[DFT (PBEsol)] LaLiSTe [R-3m], (10-10) plane strained biaxially by -0.75%: lowest optical phonon at the zone centre (negative if imaginary) = 51.19 cm⁻¹
[DFT (r2SCAN)] potassium mercury aluminum sulfide KHg2AlS4 [I222], at 0.5 GPa: lowest optical phonon at the zone centre (negative if imaginary) = 38.67 cm⁻¹, mean electronic relative permittivity = 5.035, long-wavelength refractive index (mean over directions) = 2.244
[SevenNet-l3i5 (machine-learned potential)] Hf-Ta-Nb-Cu compound HfTaNbCu [F-43m]: lowest optical phonon at the zone centre (negative if imaginary) = 81.58 cm⁻¹
[DFT (r2SCAN)] NaLiCuPS4 [I-4], (001) plane strained biaxially by +1.6%: lowest optical phonon at the zone centre (negative if imaginary) = 75.76 cm⁻¹, mean electronic relative permittivity = 5.092, long-wavelength refractive index (mean over directions) = 2.256, birefringence (extraordinary less ordinary index) = -0.022
[optB86b-vdW] A15 Cr3Pt: lowest optical phonon at the zone centre (negative if imaginary) = 79.71 cm⁻¹
[DFT (PBEsol)] Ni-Au-Sn compound NiAuSn [I4/mmm], -0.75% [100] uniaxial strain: lowest optical phonon at the zone centre (negative if imaginary) = 62.46 cm⁻¹
[DFT (PBEsol)] Co-Pd-Ag-In compound CoPdAg2In [P3m1]: lowest optical phonon at the zone centre (negative if imaginary) = 94.51 cm⁻¹
[DFT (PBEsol)] ordered Mg0.25Cd0.25Zn0.5S [R3m]: lowest optical phonon at the zone centre (negative if imaginary) = 41.18 cm⁻¹, mean electronic relative permittivity = 5.641, long-wavelength refractive index (mean over directions) = 2.375, birefringence (extraordinary less ordinary index) = -0.007
[DFT (PBEsol)] ferroelectric LiTaO3: lowest optical phonon at the zone centre (negative if imaginary) = 138.5 cm⁻¹, mean lattice thermal conductivity at 300 K = 5.901 W/(m K), lattice thermal conductivity across the c axis at 300 K = 5.198 W/(m K), lattice thermal conductivity along the c axis at 300 K = 7.307 W/(m K), mean lattice thermal conductivity at 300 K with a single isotope of each element = 5.911 W/(m K) [experiment: thermal conductivity = 4.2 W/(m K) (single crystal), thermal conductivity = 4.4 W/(m K) (298 K)]
[DFT (r2SCAN)] Au2As [Fm-3m]: lowest optical phonon at the zone centre (negative if imaginary) = 70.64 cm⁻¹
[PET-OMAD-S+D3(BJ) (machine-learned potential)] SiTe [Cmc21], -2% biaxial strain in the (010) plane (remark: doubtful: it relaxed to a cell whose proportions differ from the given one's by over 8%): lowest optical phonon at the zone centre (negative if imaginary) = -26.45 cm⁻¹
[PET-OMat-S (machine-learned potential)] Mn-Pt compound MnPt5 [Cmmm]: lowest optical phonon at the zone centre (negative if imaginary) = 88.85 cm⁻¹
[DFT (PBEsol)] Rh2O3(II)-type Ga2O3: lowest optical phonon at the zone centre (negative if imaginary) = 135.0 cm⁻¹
[DFT (PBEsol)] Zr2NbTiSi4 [Pm]: lowest optical phonon at the zone centre (negative if imaginary) = 150.6 cm⁻¹, electron-phonon coupling constant λ = 0.366, electrons' mean free path at 300 K = 6.442 nm
[DFT (PBEsol)] Ti-Pd-Co-Ga compound TiPdCoGa [F-43m]: lowest optical phonon at the zone centre (negative if imaginary) = 111.6 cm⁻¹
[DFT (PBEsol)] BaHBrCl [Pm], (001) plane strained biaxially by -0.5%: lowest optical phonon at the zone centre (negative if imaginary) = 44.35 cm⁻¹, mean electronic relative permittivity = 3.331, long-wavelength refractive index (mean over directions) = 1.825
[DFT (PBEsol)] Mo-Ru-Ag-Al compound Mo2Ru4AgAl [R-3m], -2.4% [0001] uniaxial strain: lowest optical phonon at the zone centre (negative if imaginary) = 113.8 cm⁻¹
[r2SCAN+rVV10] Cu2Ga2S3Se [Cm]: lowest optical phonon at the zone centre (negative if imaginary) = -35.86 cm⁻¹
[MACE-MPA-0 (machine-learned potential)] ordered CuGa0.5Al0.5Se2 [I-42m]: lowest optical phonon at the zone centre (negative if imaginary) = 63.40 cm⁻¹
[PET-OMat-S (machine-learned potential)] Ni-Au-In compound NiAuIn2 [P-3m1]: lowest optical phonon at the zone centre (negative if imaginary) = 91.47 cm⁻¹
[DFT (r2SCAN)] KCdSbI5Br [P1]: lowest optical phonon at the zone centre (negative if imaginary) = 24.31 cm⁻¹, mean electronic relative permittivity = 4.319, long-wavelength refractive index (mean over directions) = 2.078
[MACE-MPA-0 (machine-learned potential)] W-Pt compound W2Pt [I4/mcm]: lowest optical phonon at the zone centre (negative if imaginary) = 34.70 cm⁻¹
[DFT (r2SCAN)] zirconium carbide Zr3C2 [P-3m1]: lowest optical phonon at the zone centre (negative if imaginary) = 119.9 cm⁻¹
[hybrid DFT (HSE06)] A15 V3Pd [Pm-3n]: lowest optical phonon at the zone centre (negative if imaginary) = 83.99 cm⁻¹